PBE0-D3(BJ)//ωB97X-D3(BJ) predicts that MoBr₄ + H₂O₂ → Mo(OOH)Br₃ + HBr (gas-phase protonolysis) (remark: the same calculation in ωB97M-V missed its lab check on activation energies; the saddle lies below the separated products) has an activation enthalpy at 298 K (from separated reactants, triplet path) of 10.6 kJ/mol.